First-principles data

SiGe (space group F-43m) doped with Tl to 1.5×10²¹ cm⁻³ (6.25% substitution of Ge), ordered alloy supercell, periodic charge-neutral doping, pristine r2SCAN lattice constants, SOC not included by r²SCAN (remark: not checked against measurements) => distance of EF below the VB edge (undoped host, equal number of holes, jellium countercharge) 0.448 eV
Ge-doped GaAs (F-43m, 8.1×10²⁰ cm⁻³, 3.7% of As sites substituted), neutral dopants on a regular lattice, r2SCAN cell of the dopant-free crystal, SOC off by HSE06 on r²SCAN geometries (remark: not checked against measurements) => EV − EF 0.263 eV, CBM position above EF 1.460 eV
2H-WS2 (P63/mmc) containing 2.3×10²¹ cm⁻³ substitutional Ta_W defects (12.5% of W sites), layered bulk, neutral dopants in a periodic supercell, undoped r2SCAN+rVV10 lattice parameters, without SOC by LAK on r²SCAN+rVV10 geometries (remark: not checked against measurements) => distance of the Fermi level below the top of the valence band when as many holes are added to the undoped host's rigid bands 0.759 eV, density of states at the Fermi energy for a rigid-band model of the pristine host with equal hole density 9.1e+21 per eV per cm³
2H-MoTe2 (space group P63/mmc) with As replacing 2.08% of the Te atoms (5.4×10²⁰ cm⁻³), layered bulk, neutral dopants in a periodic supercell, undoped r2SCAN+rVV10 lattice parameters, without SOC by r²SCAN on r²SCAN+rVV10 geometries (remark: not checked against measurements) => distance of the Fermi level below the top of the valence band when as many holes are added to the undoped host's rigid bands 0.139 eV, density of states at the Fermi energy for a rigid-band model of the pristine host with equal hole density 8.1e+21 per eV per cm³
Tl-doped SiGe (F-43m, 7.3×10²⁰ cm⁻³, 3.12% of Ge sites substituted), ordered alloy supercell, periodic charge-neutral doping, pristine r2SCAN lattice constants, SOC not included by HSE06 on r²SCAN geometries (remark: not checked against measurements) => distance of EF below the VB edge (undoped host, equal number of holes, jellium countercharge) 0.295 eV
4H polytype of SiC (P6₃mc) with aluminum substituted for 6.25% of its silicon atoms (3.0×10²¹ dopants per cm³), ordered array of neutral impurities on hexagonal (h) sites, 4 nearest-neighbor C, pure host's r2SCAN lattice, local symmetry 3m, spin-orbit coupling neglected by LAK on r²SCAN geometries (remark: not checked against measurements; another form is close in energy, and other methods may prefer it) => distance of the Fermi level below the top of the valence band when as many holes are added to the undoped host's rigid bands 0.338 eV, density of states at the Fermi energy for a rigid-band model of the pristine host with equal hole density 1.4e+22 per eV per cm³
2H-WS2 (space group P63/mmc) with Ta replacing 3.12% of the W atoms (5.7×10²⁰ cm⁻³), layered bulk, neutral dopants in a periodic supercell, undoped r2SCAN+rVV10 lattice parameters, without SOC by TASK on r²SCAN+rVV10 geometries (remark: not checked against measurements) => distance of EF below the VB edge (undoped host, equal number of holes, jellium countercharge) 0.371 eV
2H-WSe2 (P63/mmc) with V on 3.12% of the W sites (5.0×10²⁰ cm⁻³), bulk layered crystal, periodic array of neutral dopants, at the undoped r2SCAN+rVV10 lattice, no spin-orbit coupling by LAK on r²SCAN+rVV10 geometries (remark: not checked against measurements; the sampled k-points may miss some valleys) => distance of EF below the VB edge (undoped host, equal number of holes, jellium countercharge) 0.265 eV
3C-SiC (F-43m) with Ga on 3.12% of the Si sites (1.5×10²¹ cm⁻³), periodic array of neutral dopants, at the undoped r2SCAN lattice, no spin-orbit coupling by LAK on r²SCAN geometries (remark: not checked against measurements) => EV − EF 0.136 eV, CBM position above EF 2.228 eV
GaN (space group P63mc) with 1.39% Zn occupancy of the Ga sites (6.1×10²⁰ Zn atoms per cm³), neutral dopants on a regular lattice, r2SCAN cell of the dopant-free crystal, SOC off by TASK on r²SCAN geometries (remark: not checked against measurements) => distance of EF below the VB edge (undoped host, equal number of holes, jellium countercharge) 0.105 eV
2H-MoS2 (P63/mmc) with P on 6.25% of the S sites (2.3×10²¹ cm⁻³), bulk layered crystal, periodic array of neutral dopants, at the undoped r2SCAN+rVV10 lattice, no spin-orbit coupling by HSE06 on r²SCAN+rVV10 geometries (remark: not checked against measurements) => distance of EF below the VB edge (undoped host, equal number of holes, jellium countercharge) 0.745 eV
In-doped Si (Fd-3m, 7.7×10²⁰ cm⁻³, 1.56 at.% substitutional In), neutral dopants on a regular lattice, r2SCAN cell of the dopant-free crystal, SOC off by r²SCAN (remark: not checked against measurements) => distance of EF below the VB edge (undoped host, equal number of holes, jellium countercharge) 0.257 eV